DFT results

At the r²SCAN+D3(BJ) level, K2SiP2 (space group #72) (remark: without LO-TO splitting) shows a highest-frequency Γ mode without LO–TO splitting of 493 cm^-1. At the rev-vdW-DF2 level, Y3RuAl3Sn2 (space group #189) (cell parameters taken from Sc3RuAl3Sn2) shows a theoretical Eg of 0.00 eV. At the DFT (PBEsol) level, AlInPBi (space group #25) shows an elastic-constant Debye temperature TD of 221.9 K. At the PET-MAD-S 1.6 (machine-learned potential) level, Sc2InYN4 (space group #99) shows a ΔHf of -1.56 eV per atom. According to B3PW91, SrCdO2 (space group #166) has a theoretical lowest direct band-gap energy E_dir of 3.823 eV. According to DD-r²SCANH, Sc3CuO6 (space group #2) (biaxially strained by -1.5% in the (010) plane) has a theoretical Eg of 2.50 eV. At the HSE06 hybrid DFT level, epsilon-ZrH2 (space group I4/mmm) shows an electronic DOS in a window of about ±0.4 eV centered on the Fermi energy of 0.176 states/eV per atom. At the vdW-DF-cx level, ordered CaInI1.5Cl1.5 (space group #8) shows an excess enthalpy over a mechanical mixture of Cmcm CaInCl3 and Cmcm CaInI3 of 6.773 meV per atom. According to DFT (PBEsol), ordered Cd0.75Hg0.25SbAs (space group #160) (remark: without LO-TO splitting) has a highest-frequency Γ mode without LO–TO splitting of 170 cm^-1. At the DFT (PBEsol) level, K2HgSe2 (space group #139) (remark: without LO-TO splitting) shows a highest-frequency Γ mode without LO–TO splitting of 259 cm^-1. At the r2SCAN meta-GGA level, GaAl2BN4 (space group I-42m) shows a volume of 9.4 A^3/atom. According to DFT (PBEsol), Al2PAs (space group P3m1) (+2.4% biaxial strain in the (0001) plane) has an energy relative to the unstrained structure of 12.90 meV per atom and a mean in-plane normal stress in the tension-positive convention of 3.873 GPa.